{"formula": "CaAg₄In₈", "sg": "I4/mmm", "xc": "DFT-r2SCAN", "Ca 3d PDOS at E_F (states/eV/Ca atom)": 0.26, "Ag 4d PDOS at E_F (states/eV/Ag atom)": 0.049, "In 5s PDOS at E_F (states/eV/In atom)": 0.12, "In 5p PDOS at E_F (states/eV/In atom)": 0.26}
{"formula": "Rb₄PuO₄", "sg": "C2/m", "xc": "r2SCAN+rVV10", "Pu 6d PDOS at E_F (states/eV/Pu atom)": 0.004, "Pu 5f PDOS at E_F (states/eV/Pu atom)": 0.094, "O 2p PDOS at E_F (states/eV/O atom)": 0.005}
{"formula": "Y₈NiSe₃S₄", "sg": "R3̄m", "xc": "DFT-r2SCAN", "Y 4d PDOS at E_F (states/eV/Y atom)": 0.51, "Ni 3d PDOS at E_F (states/eV/Ni atom)": 0.098, "Se 4p PDOS at E_F (states/eV/Se atom)": 0.057, "S 3p PDOS at E_F (states/eV/S atom)": 0.057}
{"formula": "Co₃Pt₂Ga₈", "sg": "Cmmm", "xc": "DFT-r2SCAN", "Co 3d PDOS at E_F (states/eV/Co atom)": 0.50, "Pt 5d PDOS at E_F (states/eV/Pt atom)": 0.17, "Ga 4s PDOS at E_F (states/eV/Ga atom)": 0.035, "Ga 4p PDOS at E_F (states/eV/Ga atom)": 0.18}